First-principles data

Crystal, Symmetry, Method, Remark, Alloy formation enthalpy from the P2 parent compounds SnGe3O8 and SnHf3O8 [meV per atom]
SnHfGe2O8, P2, r2SCAN+rVV10, doubtful: it includes the strain energy of another functional's geometry, 41.81